{"formula": "ZrSnTe₄", "sg": "Cmc2₁", "case": "nanosheet, 2-layer", "xc": "LDA", "electron affinity [eV]": 4.27}
{"formula": "GaAlS₃", "case": "nanosheet", "xc": "mTASK", "electron affinity [eV]": 2.78}
{"formula": "Ba2ZnSn", "sg": "P21/m", "case": "(010) surface, 7.2 Å film", "xc": "r²SCAN", "electron affinity [eV]": 2.71}
{"formula": "YHOSe(010) slab", "sg": "P2₁/m", "case": "thickness t = 5.9 Å", "xc": "r²SCAN+D3(BJ)", "electron affinity [eV]": 2.22}
{"formula": "InGa₂As₃(100) slab", "sg": "C2", "case": "thickness t = 6.1 Å", "xc": "r²SCAN", "electron affinity [eV]": 4.46}
{"formula": "InAl2AsSb2", "sg": "Imm2", "case": "(010) surface, 12.9 Å film", "xc": "HISS", "electron affinity [eV]": 4.06}
{"formula": "ZrGeO₄(010) slab", "sg": "P2₁/c", "case": "thickness t = 9.3 Å", "xc": "GGA-PBEsol", "electron affinity [eV]": 4.76}
{"formula": "ordered MgSe₀.₈Te₀.₂(100) slab", "sg": "I-4m2", "case": "thickness t = 6.4 Å", "xc": "WC", "electron affinity [eV]": 3.08}
{"formula": "PbO2", "sg": "Pnma", "case": "(100) surface, 4.1 Å film", "xc": "WC", "electron affinity [eV]": 6.94}
{"formula": "Ca₂AlNbO₆(010) slab", "sg": "P2₁/c", "case": "thickness t = 8.1 Å", "xc": "GGA-PBEsol", "electron affinity [eV]": 3.16}
{"formula": "NaSbS2", "case": "(001) film, about 11 Å thick", "xc": "GGA-PBEsol", "electron affinity [eV]": 4.25}
{"formula": "lithium azide (LiN3)", "sg": "C2/m", "case": "(010) surface, 8.2 Å film", "xc": "TASK", "electron affinity [eV]": 0.98}
{"formula": "Ag₂SiTe₃(010) slab", "sg": "Cc", "case": "thickness t = 6.6 Å", "xc": "HSE", "electron affinity [eV]": 4.62}
{"formula": "SrScAs(100) slab", "sg": "P4/nmm", "case": "thickness t = 6.4 Å", "xc": "HSE", "remark": "doubtful", "electron affinity [eV]": 2.91}
{"formula": "RbKSc2As2O", "sg": "I4mm", "case": "(100) surface, 4.3 Å film", "xc": "HSE", "electron affinity [eV]": 1.33}
{"formula": "KAuCl₂(11-20) slab", "sg": "P6₃/mmc", "case": "thickness t = 9.9 Å", "xc": "WC", "electron affinity [eV]": 2.13}
{"formula": "CsCu₅Se₃(100) slab", "sg": "Pmma", "case": "thickness t = 9.9 Å", "xc": "HSE", "electron affinity [eV]": 3.51}
{"formula": "CsK2OsO4", "sg": "I-4m2", "case": "(100) surface, 9.6 Å film", "xc": "r²SCAN", "electron affinity [eV]": 3.20}
{"formula": "CuNiSbS3", "sg": "P212121", "case": "(010) surface, 11.1 Å film", "xc": "r²SCAN", "electron affinity [eV]": 5.03}
{"formula": "Y₄N₂S₂Se(010) slab", "sg": "C2/m", "case": "thickness t = 5.7 Å", "xc": "HISS", "electron affinity [eV]": 2.76}
{"formula": "ThCl₄(100) slab", "sg": "I4₁/a", "case": "thickness t = 12.9 Å", "xc": "r²SCAN", "electron affinity [eV]": 4.36}
{"formula": "MgSiPAs(010) slab", "sg": "Cc", "case": "thickness t = 12.4 Å", "xc": "HISS", "electron affinity [eV]": 4.11}
{"formula": "FrGaS2", "sg": "C2/c", "case": "(001) surface, 10.9 Å film", "xc": "r²SCAN", "electron affinity [eV]": 2.39}
{"formula": "SrZnSb₂(100) slab", "sg": "I4/mmm", "case": "thickness t = 8.7 Å", "xc": "HSE", "electron affinity [eV]": 3.68}
{"formula": "LuSeO₃F(010) slab", "sg": "P2₁/m", "case": "thickness t = 13.8 Å", "xc": "r²SCAN", "remark": "doubtful: the cells may differ in a second way, such as a distortion that only some of them made, so their differences needn't come from the stated change", "electron affinity [eV]": 2.63}
{"formula": "anti-CdCl2-type Cs₂O(11-20) slab", "sg": "R-3m", "case": "thickness t = 12.4 Å", "xc": "r²SCAN", "electron affinity [eV]": 0.99, "experiment": "Cs2O (R-3m): electron affinity 0.6 eV (n-type)"}
{"formula": "CdAt₂", "sg": "R-3m", "case": "nanosheet, 4-layer", "xc": "r²SCAN+rVV10", "electron affinity [eV]": 4.03}
{"formula": "CaPb2Te3", "sg": "Immm", "case": "(010) surface, 12.8 Å film", "xc": "r²SCAN", "electron affinity [eV]": 3.02}
{"formula": "HgP2", "sg": "P43212", "case": "(001) surface, 9.8 Å film", "xc": "HSEsol", "electron affinity [eV]": 3.31}
{"formula": "SnZnTe₂", "sg": "P6₃mc", "case": "nanosheet, 2-layer", "xc": "TM", "remark": "doubtful", "electron affinity [eV]": 5.43}
{"formula": "Mg₂AgInS₄(010) slab", "sg": "Cm", "case": "thickness t = 6.1 Å", "xc": "GGA-PBEsol", "electron affinity [eV]": 4.27}
{"formula": "SnGeSeTe", "sg": "R3m", "case": "(11-20) surface, 8.4 Å film", "xc": "LAK", "electron affinity [eV]": 3.89}